DFT (r2SCAN) predicts that Al<sub>2</sub>MgPd<sub>2</sub> in P4/mbm has a nearest-neighbour bond length d(Pd–Al) of 2.58 Å and a nearest-neighbour bond length d(Mg–Pd) of 2.76 Å. DFT (r2SCAN) predicts that Ca<sub>2</sub>GaGe<sub>4</sub>Ir<sub>3</sub> in P-4m2 has a nearest-neighbour bond length d(Ir–Ge) of 2.45 Å, a nearest-neighbour bond length d(Ga–Ge) of 2.57 Å and a nearest-neighbour bond length d(Ca–Ge) of 3.17 Å. DFT (r2SCAN) gives Ba2IrPdAl4 in Amm2 a nearest-neighbour bond length d(Ir–Al) of 2.53 Å, a nearest-neighbour bond length d(Pd–Al) of 2.58 Å, a nearest-neighbour bond length d(Ba–Ir) of 3.18 Å and a nearest-neighbour bond length d(Ba–Pd) of 3.22 Å. DFT (r2SCAN) gives Al<sub>3</sub>LaRu in P6<sub>3</sub>/mmc a nearest-neighbour bond length d(Ru–Al) of 2.33 Å and a nearest-neighbour bond length d(La–Al) of 3.24 Å. DFT (r2SCAN) gives LaHS in P63/mmc a nearest-neighbour bond length d(La–H) of 2.34 Å and a nearest-neighbour bond length d(La–S) of 3.02 Å. DFT (r2SCAN) gives Fe<sub>3</sub>GeNi<sub>12</sub> in P4/mmm a shortest Ni–Ni distance of 2.47 Å, a nearest-neighbour bond length d(Fe–Ni) of 2.48 Å and a nearest-neighbour bond length d(Ni–Ge) of 2.49 Å. DFT (r2SCAN) predicts that La<sub>2</sub>Pd<sub>3</sub>Si in Fmmm has a nearest-neighbour bond length d(Pd–Si) of 2.38 Å and a nearest-neighbour bond length d(La–Pd) of 3.18 Å. DFT (r2SCAN) gives Fe13Ge3 in Amm2 a shortest Fe–Fe distance of 2.41 Å and a nearest-neighbour bond length d(Fe–Ge) of 2.43 Å. DFT (r2SCAN) gives SrCa2 in P4/nmm a shortest Ca–Ca distance of 3.89 Å and a shortest Sr–Sr distance of 4.08 Å. DFT (r2SCAN) gives Zr2Si2SeS in P4mm a shortest Si–Si distance of 2.53 Å, a nearest-neighbour bond length d(Zr–S) of 2.68 Å and a nearest-neighbour bond length d(Zr–Se) of 2.74 Å. r²SCAN+rVV10 gives BrRb<sub>4</sub>Sb in C2/c a nearest-neighbour bond length d(Rb–Br) of 3.43 Å and a nearest-neighbour bond length d(Rb–Sb) of 3.64 Å. r²SCAN+rVV10 predicts that Br<sub>6</sub>FrNb in C2/c has a nearest-neighbour bond length d(Nb–Br) of 2.52 Å and a nearest-neighbour bond length d(Fr–Br) of 3.75 Å. DFT (r2SCAN) gives FePt2Sn4 in R-3m a nearest-neighbour bond length d(Fe–Pt) of 2.58 Å, a nearest-neighbour bond length d(Pt–Sn) of 2.70 Å and a nearest-neighbour bond length d(Fe–Sn) of 2.79 Å. DFT (r2SCAN) gives As<sub>4</sub>BaCuHf<sub>2</sub> in Cmcm a nearest-neighbour bond length d(Cu–As) of 2.36 Å, a nearest-neighbour bond length d(Hf–As) of 2.68 Å and a nearest-neighbour bond length d(Ba–As) of 3.17 Å. DFT (r2SCAN) gives CoCrSe<sub>3</sub> in Cmc2<sub>1</sub> a nearest-neighbour bond length d(Co–Se) of 2.48 Å and a nearest-neighbour bond length d(Cr–Se) of 2.49 Å. r²SCAN+U+rVV10 gives AcCl<sub>6</sub>KMn in P-31c a nearest-neighbour bond length d(Mn–Cl) of 2.55 Å, a nearest-neighbour bond length d(Ac–Cl) of 2.89 Å and a nearest-neighbour bond length d(K–Cl) of 3.09 Å.